Calculated properties

r2SCAN meta-GGA run on K2S3 (Cmc2_1) finished: average sound velocity v_m = 2.48 km/s, fastest elastic wave speed in any crystal direction = 4.36 km/s, lowest elastic wave velocity along any direction = 1.87 km/s, characteristic acoustic impedance of the polycrystalline material = 8.4 MRayl, κ_min (Cahill, 300 K) = 0.50 W/(m K)
r2SCAN meta-GGA run on TlHgO (C2/m) finished: average sound velocity v_m = 1.01 km/s, fastest elastic wave speed in any crystal direction = 3.40 km/s, lowest elastic wave velocity along any direction = 0.63 km/s, characteristic acoustic impedance of the polycrystalline material = 18.0 MRayl, κ_min (Cahill, 300 K) = 0.25 W/(m K)
r2SCAN meta-GGA run on FeB2 (Pnma) finished: average sound velocity v_m = 7.15 km/s, fastest elastic wave speed in any crystal direction = 11.30 km/s, lowest elastic wave velocity along any direction = 6.08 km/s, characteristic acoustic impedance of the polycrystalline material = 63.6 MRayl, κ_min (Cahill, 300 K) = 1.94 W/(m K)
r2SCAN meta-GGA run on Mg2GaCr3S8 (R-3m) finished: average sound velocity v_m = 3.66 km/s, fastest elastic wave speed in any crystal direction = 6.88 km/s, lowest elastic wave velocity along any direction = 2.58 km/s, characteristic acoustic impedance of the polycrystalline material = 21.1 MRayl, κ_min (Cahill, 300 K) = 0.89 W/(m K)
r2SCAN meta-GGA run on AgHg2BS4 (Pmn21) finished: average sound velocity v_m = 2.05 km/s, fastest elastic wave speed in any crystal direction = 4.25 km/s, lowest elastic wave velocity along any direction = 1.69 km/s, characteristic acoustic impedance of the polycrystalline material = 24.9 MRayl, κ_min (Cahill, 300 K) = 0.53 W/(m K)
r2SCAN meta-GGA run on hexagonal InGaO3 (P63/mmc) finished: average sound velocity v_m = 3.93 km/s, fastest elastic wave speed in any crystal direction = 6.92 km/s, lowest elastic wave velocity along any direction = 3.19 km/s, characteristic acoustic impedance of the polycrystalline material = 45.5 MRayl, κ_min (Cahill, 300 K) = 1.23 W/(m K)
r2SCAN meta-GGA run on elpasolite-type K2NaGaF6 (Fm-3m) finished: average sound velocity v_m = 3.34 km/s, fastest elastic wave speed in any crystal direction = 5.57 km/s, lowest elastic wave velocity along any direction = 2.78 km/s, characteristic acoustic impedance of the polycrystalline material = 17.9 MRayl, κ_min (Cahill, 300 K) = 0.97 W/(m K)
r²SCAN+U run on Cu2NiTeO6 (I2_12_12_1) finished: average sound velocity v_m = 3.63 km/s, fastest elastic wave speed in any crystal direction = 6.74 km/s, lowest elastic wave velocity along any direction = 2.83 km/s, characteristic acoustic impedance of the polycrystalline material = 39.9 MRayl, κ_min (Cahill, 300 K) = 1.21 W/(m K)
r²SCAN+rVV10 run on HgGaSbTe (R3m) finished: average sound velocity v_m = 2.00 km/s, fastest elastic wave speed in any crystal direction = 3.78 km/s, lowest elastic wave velocity along any direction = 1.45 km/s, characteristic acoustic impedance of the polycrystalline material = 23.2 MRayl, κ_min (Cahill, 300 K) = 0.38 W/(m K)
r2SCAN meta-GGA run on double perovskite Ba2ScTaO6 finished: average sound velocity v_m = 4.22 km/s, fastest elastic wave speed in any crystal direction = 6.52 km/s, lowest elastic wave velocity along any direction = 3.80 km/s, characteristic acoustic impedance of the polycrystalline material = 46.1 MRayl, κ_min (Cahill, 300 K) = 1.14 W/(m K)
r²SCAN+U run on alpha-V2O5 finished: average sound velocity v_m = 3.34 km/s, fastest elastic wave speed in any crystal direction = 8.58 km/s, lowest elastic wave velocity along any direction = 2.14 km/s, characteristic acoustic impedance of the polycrystalline material = 19.3 MRayl, κ_min (Cahill, 300 K) = 1.07 W/(m K)
r²SCAN+rVV10 run on wurtzite MgSe finished: average sound velocity v_m = 2.54 km/s, fastest elastic wave speed in any crystal direction = 4.83 km/s, lowest elastic wave velocity along any direction = 2.17 km/s, characteristic acoustic impedance of the polycrystalline material = 15.5 MRayl, κ_min (Cahill, 300 K) = 0.55 W/(m K)
r2SCAN meta-GGA run on CsCd4As3 (P4/mmm) finished: average sound velocity v_m = 1.80 km/s, fastest elastic wave speed in any crystal direction = 3.53 km/s, lowest elastic wave velocity along any direction = 1.40 km/s, characteristic acoustic impedance of the polycrystalline material = 17.6 MRayl, κ_min (Cahill, 300 K) = 0.37 W/(m K)
r2SCAN meta-GGA run on Hf3GeO8 (I-42m) finished: average sound velocity v_m = 2.51 km/s, fastest elastic wave speed in any crystal direction = 6.58 km/s, lowest elastic wave velocity along any direction = 1.35 km/s, characteristic acoustic impedance of the polycrystalline material = 53.3 MRayl, κ_min (Cahill, 300 K) = 1.02 W/(m K)
r2SCAN meta-GGA run on Li2PdO3 (C2/m) finished: average sound velocity v_m = 3.95 km/s, fastest elastic wave speed in any crystal direction = 6.87 km/s, lowest elastic wave velocity along any direction = 3.02 km/s, characteristic acoustic impedance of the polycrystalline material = 32.6 MRayl, κ_min (Cahill, 300 K) = 1.40 W/(m K)
r2SCAN meta-GGA run on zinc-blende BP (F-43m) finished: average sound velocity v_m = 8.35 km/s, fastest elastic wave speed in any crystal direction = 12.06 km/s, lowest elastic wave velocity along any direction = 6.96 km/s, characteristic acoustic impedance of the polycrystalline material = 34.5 MRayl, κ_min (Cahill, 300 K) = 1.65 W/(m K)